Simulation summary

Task: estimate the ωB97X-D3(BJ) result for gaseous YCl3(C2H4)⁻ (doublet, anion of: trichloro(ethylene)yttrium).
Answer: θ$_{min}$(Cl–Y–Cl) 107 ° and largest Cl–Y–Cl bond angle 116 °